Formula  Space group  Theory  Result
VAu5Ga2  Pmc21  DFT (r2SCAN)  volume 17.0 Å³/atom
K4TiMn2As4  I-42m  r2SCAN+rVV10  largest altermagnetic splitting 0.98 eV; mean altermagnetic splitting 0.383 eV; lead of the best altermagnetic order over the best other 1.0 meV per magnetic atom